CoNiGeSi (Pmn2_1, no. 31), -1.2% uniaxial deformation along [010] | DFT-LDA | maximum first-shell bond length around germanium: 2.689 Å | average strain perpendicular to the loading direction: 0.574 %
Sn2Ge2Se3Te (Pm, no. 6), biaxially strained by -0.75% in the (001) plane | rev-vdW-DF2 | maximum first-shell bond length around germanium: 2.832 Å | strain perpendicular to the (001) plane: 0.368 %
Pd3NiGe4 (Pm, no. 6), external pressure of 5 GPa | DFT (PBEsol) | maximum first-shell bond length around germanium: 2.801 Å | volume change: -3.084 %
Ge2SiN4 (P21/m), -1.6% biaxial strain in the (010) plane | DFT (PBE) | maximum first-shell bond length around germanium: 1.860 Å | strain perpendicular to the (010) plane: 0.789 %
ordered Si0.5Ge2.5P4 (Pm, no. 6), external pressure of 1.5 GPa | DFT (r2SCAN) | maximum first-shell bond length around germanium: 2.355 Å | volume change: -2.319 %
SnGeSc4Te8 (C222, no. 21), biaxially strained by +3% in the (001) plane | DFT (PBE) | maximum first-shell bond length around germanium: 3.157 Å | strain perpendicular to the (001) plane: -2.079 %
Pd3PtGe2Si2 (Pm, no. 6), +0.5% uniaxial deformation along [100] | DFT (PBEsol) | maximum first-shell bond length around germanium: 2.901 Å | average strain perpendicular to the loading direction: -0.198 %
Si2GeO6 (C222, no. 21), biaxially strained by +1% in the (100) plane | DFT (PBEsol) | maximum first-shell bond length around germanium: 1.737 Å | strain perpendicular to the (100) plane: -0.980 %
Sn4Ge3Si5 (Cm, no. 8), biaxially strained by +1% in the (100) plane | DFT (PBEsol) | maximum first-shell bond length around germanium: 2.677 Å | strain perpendicular to the (100) plane: -0.929 %
SnGeSi2O8 (P1, no. 1) | DFT (r2SCAN) | maximum first-shell bond length around germanium: 1.754 Å
ordered Sn0.5Ge0.5O2 (Pmn2_1, no. 31), +3% uniaxial deformation along [100] | DFT (PBEsol) | maximum first-shell bond length around germanium: 1.997 Å | average strain perpendicular to the loading direction: -1.018 %
ordered PtGe0.25Si0.75 (Pm, no. 6), +1% uniaxial deformation along [100] | DFT (PBEsol) | maximum first-shell bond length around germanium: 2.921 Å | average strain perpendicular to the loading direction: -0.336 %